At the r2SCAN level, the Lu-Au compound LuAu3 [Pmmn] shows a Debye temperature from elastic constants of 183.5 K.